First-principles data

compound, symmetry, system, method, result, experimental value
Ba2TiSnO6, Fm-3m, -, HSE06, calculated smallest direct gap 4.535 eV, -
InAsS4, I-4, -, HSE06, calculated smallest direct gap 3.429 eV, -
Mg2ZnI6, C2/m, on the lattice of Mg2CdI6, SCAN0, calculated smallest direct gap 4.500 eV, -
aluminum oxide (Al2O3), C2/m, -, evGW@r2SCAN, calculated smallest direct gap 8.187 eV, "Al2O3 (α (sapphire), R-3c): band gap 8.8 eV"
rubidium dibromoiodide (RbIBr2), P6_3/mmc, -, r²SCAN, calculated smallest direct gap 2.237 eV, -
K2SnH6, P-3m1, -, DD-RSH-CAM, calculated smallest direct gap 3.467 eV, -
K3InNb2O8, P-3m1, -, AM05, calculated smallest direct gap 4.260 eV, -
In2GaN3, P-3m1, at 20 GPa, HSE06, calculated smallest direct gap 2.497 eV, -
ScPtAs, F-43m, -, M06-HF, calculated smallest direct gap 3.582 eV, -
YSI, R-3m, -, DD-RSH-CAM, calculated smallest direct gap 4.294 eV, -
ordered In0.125Ga0.875Sb, R3m, -, HSE12s, calculated smallest direct gap 0.544 eV, -
ordered Mg0.5Zn0.5Te, P-4m2, -1.5% biaxial strain in the (001) plane, r²SCAN, calculated smallest direct gap 2.257 eV, -
BaAg2O2, I4_1/amd, -, DD-r2SCANH, calculated smallest direct gap 3.554 eV, -
CsHHfF6, P1, -, PBEsol, calculated smallest direct gap 7.128 eV, -
indium(III) sulfide (In2S3), R-3c, +0.5% biaxial strain in the (10-10) plane, r²SCAN, calculated smallest direct gap 1.170 eV, "unstrained In2S3 (β, I41/amd): smallest direct gap 2.03 eV (300 K, optical)"
KNaYScTe4, P2/m, -, SOGGA, calculated smallest direct gap 0.864 eV, -
Sc3Y2N5, Immm, -, HSEsol, calculated smallest direct gap 1.413 eV, -
MgAg2SnSe4, I-42m, +0.5% biaxial strain in the (100) plane, HSE06, "calculated smallest direct gap 1.043 eV; energy relative to the unstrained cell 0.167 meV/atom; mean in-plane stress, positive in tension 0.194 GPa", -
cubic perovskite CsHgF3, Pm-3m, "-3.6% biaxial strain in the (111) plane, other dimensions held", HSE06@PBE, calculated smallest direct gap 5.354 eV, -
ordered Zr0.5Ti0.5SiO4, Immm, on the lattice of ZrTiGe2O8, DD-RSH-CAM+SOC, calculated smallest direct gap 4.033 eV, -
LaPbSbO6, P312, -, DD-RSH-CAM, calculated smallest direct gap 5.090 eV, -
LuBiO3, R-3, at 2 GPa, HSE06, calculated smallest direct gap 3.643 eV, -
AcScTeO6, P312, -1% uniaxial strain along [0001], PBEsol, calculated smallest direct gap 2.879 eV, -
LiScNiPb, F-43m, -, DD-RSH-CAM, calculated smallest direct gap 0.865 eV, -